DFT (r2SCAN) predicts that Zr68Si32 glass (at.%) (remark: a learned potential made the glass; this method failed its lab check) has a κe + κL at 100 K of 1.62 W m⁻¹ K⁻¹, a κe + κL at 150 K of 2.29 W m⁻¹ K⁻¹, a κe + κL at 200 K of 2.93 W m⁻¹ K⁻¹, a κe + κL at 250 K of 3.55 W m⁻¹ K⁻¹, a κe + κL at 400 K of 5.43 W m⁻¹ K⁻¹ and a κe + κL at 500 K of 6.71 W m⁻¹ K⁻¹.

DFT (r2SCAN) predicts that amorphous Ta62Si38 (remark: a learned potential made the glass; this method failed its lab check) has a κe + κL at 600 K of 7.97 W m⁻¹ K⁻¹.

DFT (r2SCAN) predicts that amorphous Mg60Ni21Al19 (remark: a learned potential made the glass; this method failed its lab check) has a κe + κL at 600 K of 16.8 W m⁻¹ K⁻¹.

DFT (r2SCAN) predicts that Ta39Ti29Nb8B24 glass (at.%) (remark: a learned potential made the glass; this method failed its lab check) has a κe + κL at 600 K of 8.96 W m⁻¹ K⁻¹.

DFT (r2SCAN) gives Pd40Cu30Ni10P20 glass (at.%) (remark: a learned potential made the glass; this method failed its lab check) a κe + κL at 100 K of 2.02 W m⁻¹ K⁻¹, a κe + κL at 150 K of 2.85 W m⁻¹ K⁻¹, a κe + κL at 200 K of 3.64 W m⁻¹ K⁻¹, a κe + κL at 250 K of 4.41 W m⁻¹ K⁻¹, a κe + κL at 400 K of 6.74 W m⁻¹ K⁻¹ and a κe + κL at 500 K of 8.35 W m⁻¹ K⁻¹.

DFT (r2SCAN) gives Ta46Ti44Ni10 glass (at.%) (remark: a learned potential made the glass; some cells are partly ordered; this method failed its lab check) a κe + κL at 600 K of 10.1 W m⁻¹ K⁻¹.

DFT (r2SCAN) predicts that Mo70N30 glass (at.%) (remark: a learned potential made the glass; some cells are partly ordered; this method failed its lab check) has a κe + κL at 600 K of 9.68 W m⁻¹ K⁻¹.

DFT (r2SCAN) gives amorphous Zr68P18Cu14 (remark: a learned potential made the glass; this method failed its lab check) a κe + κL at 600 K of 8.71 W m⁻¹ K⁻¹.